SnPtS2Te2 [P2/m], under uniaxial strain of -3.6% in the [100] direction, other dimensions fixed
functional: LDA
remark: doubtful: it relaxed to a cell whose proportions differ from the given one's by over 8%
density of states within about 0.2 eV of the Fermi level: 0.348 states/eV per atom
energy relative to the unstrained cell: 4.347 meV/atom
uniaxial stress, positive in tension: -1.563 GPa

gold tin antimonide Au6SnSb [Fm-3m]
functional: HSE06
density of states within about 0.2 eV of the Fermi level: 0.282 states/eV per atom

η-AuSn4 [Ccce], -1.5% axial strain in the [100] direction
functional: HSE06
density of states within about 0.2 eV of the Fermi level: 0.373 states/eV per atom
uniaxial stress, positive in tension: -0.786 GPa

ErFe2Si2 [I4/mmm], -1% biaxial strain in the (001) plane
functional: HSE06
remark: doubtful
density of states within about 0.2 eV of the Fermi level: 0.208 states/eV per atom

Cu2TiP2 [P-3m1], on the lattice of Cu2HfP2
functional: HSE06
density of states within about 0.2 eV of the Fermi level: 0.118 states/eV per atom

tungsten phosphide WP2 [C2/m]
functional: SCAN
density of states within about 0.2 eV of the Fermi level: 0.254 states/eV per atom

WMo2AlN4 [P3m1]
functional: AM05
density of states within about 0.2 eV of the Fermi level: 0.602 states/eV per atom

Co-Pd compound CoPd5 [P-62m], +2.25% isotropic strain within the (10-10) plane
functional: PBEsol
density of states within about 0.2 eV of the Fermi level: 1.408 states/eV per atom
spin polarisation near the Fermi level: -69.01 %
largest spin moment on one atom: 2.240 μB
energy relative to the unstrained cell: 13.35 meV/atom
mean in-plane stress, positive in tension: 6.745 GPa

ZrTiCo2Cu2In2 [P-4m2]
functional: r2SCAN+SOC
density of states within about 0.2 eV of the Fermi level: 0.879 states/eV per atom

In-Ti-Rh compound In3TiRh4 [P4/mmm]
functional: HSE06
density of states within about 0.2 eV of the Fermi level: 0.343 states/eV per atom
shear modulus (Hill average): 71.64 GPa
Young's modulus (Hill average): 190.1 GPa
elastic constant C11: 266.8 GPa
elastic constant C12: 131.6 GPa
elastic constant C13: 154.6 GPa

Ta2Cu2Si2AsP [P4mm]
functional: LDA
density of states within about 0.2 eV of the Fermi level: 0.385 states/eV per atom

Ru-Pt-Al compound RuPtAl2 [P4/mmm]
functional: optB88-vdW
density of states within about 0.2 eV of the Fermi level: 0.193 states/eV per atom
mean Fermi velocity: 6.848 10⁵ m/s
shear modulus (Hill average): 104.1 GPa
Young's modulus (Hill average): 266.5 GPa
elastic constant C11: 338.5 GPa
elastic constant C12: 133.7 GPa